Calculated properties

Calculations on gaseous InMe(OtBu) (name: (tert-butoxo)(methyl)indium) with G0W0@ωB97X-D3(BJ)//ωB97X-D3(BJ) (remark: not checked against measurements) yield an EB of occupied level 1 (numbered from the HOMO, degenerate levels grouped) of 7.4 eV, an EB of occupied level 2 (numbered from the HOMO, degenerate levels grouped) of 9.2 eV, an EB of occupied level 3 (numbered from the HOMO, degenerate levels grouped) of 9.3 eV, an EB of occupied level 4 (numbered from the HOMO, degenerate levels grouped) of 9.8 eV, an EB of occupied level 5 (numbered from the HOMO, degenerate levels grouped) of 10.8 eV and an EB of occupied level 6 (numbered from the HOMO, degenerate levels grouped) of 11.4 eV.

With rev-vdW-DF2 with HSE06 band edges, we obtain for Se on F's site in CaF2 [Fm-3m] (with the pure elements as reservoirs) (remark: not checked against measurements) a formation energy with the Fermi level at midgap of 8.18 eV and an energetically most favorable charge state, Fermi level halfway between VBM and CBM of 0.00 e.

Calculations on an In atom (neighbours O at 2.09, 2.12, 2.18, 2.19 and 2.31 Å; H at 2.06 Å; nearest metal Zn at 3.12 Å; 2.06 Å from the defect) at an O vacancy holding one H (charge 0; as H on metal; the missing O was bonded to 1 In and 2 Zn; nearest metals Zn at 1.9 Å, In at 2.2 Å, Zn at 2.2 Å, In at 2.8 Å and Zn at 3.1 Å) in a-InGaZnO (In:Ga:Zn = 2:1:3) with LAK on r²SCAN geometries (remark: a learned potential made the glass; it may ionize in a larger cell; this form is never the stable one in HSE06) yield an atomic s spin population ρs in the PAW sphere of 0.003 electrons, a p-electron spin moment of the atom within its PAW sphere of 0.005 electrons and a d contribution to the atomic spin moment inside the PAW sphere of 0.003 electrons.

With r²SCAN, we obtain for the 4H polytype of SiC (P6₃mc) with cadmium substituted for 2.78% of its silicon atoms (1.3×10²¹ dopants per cm³) (uncharged dopants in a regular array, each on a hexagonal site next to 4 carbon atoms, r2SCAN lattice as before doping, 3m symmetry at the dopant, SOC ignored) (remark: not checked against measurements; another form is close in energy, and other methods may prefer it) a shift due to doping of the lowest-lying minority-spin state of the split conduction band minimum (CBM) of 0.072 eV, a spectral weight carried by the lowest level split from the bottom of the conduction band, for minority spin of 68 %, a doping-induced shift of the second-lowest level of the split conduction band edge (minority spin) of 0.359 eV and a minority-spin spectral weight carried by the second-lowest level arising from the splitting of the conduction band minimum (CBM) of 26 %.

With r²SCAN molecular dynamics, we obtain for a recoiling Al atom in Al2O3 (corundum structure, bonded to 6 O, 190-atom cell at 0 K, kicked about 3° off [000-1], 61° from pointing at a bonded neighbour, on a line that passes 0.2 Å from the Al atom 3.8 Å ahead) a maximum displacement of the primary knock-on atom after a recoil of 35.7 eV of 2.78 Å, a maximum displacement of the primary knock-on atom after a recoil of 42.8 eV of 2.89 Å, a maximum displacement of the primary knock-on atom after a recoil of 51.4 eV of 3.01 Å, a maximum displacement of the primary knock-on atom after a recoil of 56.3 eV of 3.08 Å and a maximum displacement of the primary knock-on atom after a recoil of 61.6 eV of 3.14 Å.

Calculations on an Ag-for-Zn substitution next to the O vacancy in ZnO (charge +2, spin 1/2, about Cs symmetry, nucleus: Zn with 4 O at 1.96 to 1.98 Å, 3.52 Å from the atom with the most spin) with PBEsol on HSE06 geometries (remark: the isotropic part lacks core polarization) yield an isotropic part of the zinc-67 hyperfine coupling of -3.53 MHz and a b(⁶⁷Zn) (hyperfine convention A∥ = a + 2b) of 1.24 MHz.

With GGA-PBEsol, we obtain for the Cu impurity on the (111) surface of Al [Fm-3m, No. 225] (Cu_ad bound to the close-packed B-step with a triangular microfacet, one adatom per 8.5 Å step length, non-reconstructed (332) vicinal slab, 13.1 Å terraces) a height relative to the unrelaxed step edge of -0.46 Å, a lateral position relative to the bulk-terminated step edge (lower-terrace side positive) of 1.99 Å and a minimum Cu-Al distance of 2.37 Å.

Calculations on an O atom (bonded to 3 Ga; 3.30 Å from the defect) at interstitial H (charge -1; as H on metal; nearest metals Ga at 1.5 Å, Ga at 2.8 Å, Ga at 3.0 Å, Ga at 3.3 Å and In at 3.4 Å) in amorphous In-Ga oxide (In:Ga = 1:2) with LAK on r²SCAN geometries (remark: such values missed their lab check; a learned potential made the glass; usually not the lowest form at this charge) yield a ¹⁷O quadrupole coupling C_Q (eQV_zz/h) of 5.75 MHz.

With DFT-LDA, we obtain for Zn- and W-codoped o-Hf0.5Zr0.5O2 (Pca2₁), Zn at 3.12% and W at 3.12% of the cation sublattice (zero pressure, one Hf15Zr15ZnWO64 SQS) an average low-frequency dielectric constant at constant strain of 23.7, an εaa(0) at fixed strain, a being the long axis of 21.0, a static dielectric tensor component ε22 at constant strain of 26.0 and a static dielectric constant along the polar c axis at fixed strain of 24.1.

With PBEsol ΔSCF on r²SCAN+rVV10 geometries, we obtain for an N atom (bonded to 2 C and Si, and to Si of the surface) of intact adsorbed SiMe2(NMe2)2 on fluorine-terminated (101) surface of α-cristobalite SiO2 with 4.9 F atoms/nm² (surface coverage 0.61 nm⁻²) (remark: its lab check passed, but had no case like this) a N 1s binding energy (referenced to the vacuum level of the adsorbate-free surface, calibrated to one measured line) of 405.74 eV.

With rev-vdW-DF2 with HSE06 band edges, we obtain for Sr on Hf's site in HfSiO4 [I41/amd] (with the pure elements as reservoirs) (remark: not checked against measurements) a formation energy with the Fermi level at midgap of 4.10 eV and an energetically most favorable charge state, Fermi level halfway between VBM and CBM of -2 e.

With r²SCAN+rVV10, we obtain for a bilayer of BiTeBr (Te-Bi-Br from the bottom) midway between AbC AbC and AbC BcA stacking (stacking listed bottom to top, anions in uppercase) (remark: not checked against measurements) a relative stacking energy (AbC AbC taken as zero) of 21.17 meV per unit cell, a d_int (distance between the layers' facing atomic planes) of 3.324 Å and an out-of-plane potential difference (top minus bottom, in vacuum) of -1584.1 mV.

Calculations on Zn substituting for Al near the a-Al2O3/a-InGaZnO4 interface (d = 4.9 Å from interface 2 into a-Al2O3, local coordination 5 × O) with HSE (remark: one site in one model; this method missed its lab check; includes rebonding) yield a vertical charge transition level above the VBM of amorphous InGaZnO4 (charge 0 → -1) of 3.09 eV, a lattice relaxation energy following the vertical 0 → -1 transition of 1.86 eV and a configuration coordinate displacement ΔQ for the 0/-1 transition of 7.0 amu^½ Å.

With TASK, we obtain for interstitial C near the interface of nitrided SiO2 on the polar faces of 4H-SiC (2.2 Å into the amorphous SiO2 from interface 2, the C face, (000-1), of 4H-SiC against nitrided SiO2, bonded to 1 O + 1 Si at charge +2, bonded to 1 O + 2 Si at charge -2) (remark: one site in one model; includes a wider rearrangement of the stack; not converged with the cell's size; the same calculation in HSE06 missed its lab check) a position of the +2/0 charge transition level relative to the valence-band maximum of 4H-SiC of 0.76 eV.

Calculations on SiH3N(CH3)2(ads) → SiH2N(CH3)2(ads) + H(ads) on TaSi2(10-12) (Si termination, F precoverage 15.7 nm⁻²) (supercell area of 1.53 nm²) with RPBE//rev-vdW-DF2 (remark: the layer has a lower arrangement that the search missed; the barrier may be too high, as the path starts above the reactants' lowest state; the surface itself rearranges; counts from the reactant's rearranged layer; the top may be too high, as its layer is in a higher form than the reactant's; the search may have missed a lower arrangement of the layer; may include a further rebuilding of the surface; any barrier to entering the layer is left out) yield a TS energy vs. gas-phase reactant of 1.42 eV.

Calculations on subsurface interstitial H under the stepped Rh(211) surface (1.4 H atoms/nm², most stable site up to 2.15 Å deep) with RPBE on rescaled rev-vdW-DF2 geometries (remark: the same calculation in rev-vdW-DF2 missed its lab check on pure metals) yield an E_abs(H) vs. ½ H2(g) (exothermic if < 0) of 0.29 eV and an energy relative to the H adatom of 0.74 eV.